Computed values

spinel MgIn2O4 (Fd-3m), at 10 GPa
functional: HSE06@PBE
computed Eg (direct): 3.808 eV

BaSrZr2O6 (P4/mmm), at 4.5 GPa
functional: HSE06@PBE
computed Eg (direct): 5.229 eV

rhombohedral SnMgO3 (R3c, #161)
functional: DFT-PBEsol
computed Eg (direct): 2.525 eV

monoclinic HfZrO4 (P2_1, #4)
functional: DFT-HSE06
computed Eg (direct): 5.418 eV

trigonal Zn2CdMgS4 (P3m1, #156), (0001) plane strained biaxially by -2%
functional: mBJ
computed Eg (direct): 3.109 eV

rhombohedral AlGaIn2O6 (R3, #146), (11-20) plane strained biaxially by +1.5%
functional: HSE06@PBE
computed Eg (direct): 3.638 eV

monoclinic AlGaSb2 (Pm, #6), ε_[010] = -1.6%, uniaxial
functional: HSE06@PBE
computed Eg (direct): 1.139 eV

rhombohedral Ga2InScO6 (R3, #146), (0001) plane strained biaxially by -1.5%
functional: HSEsol
computed Eg (direct): 4.679 eV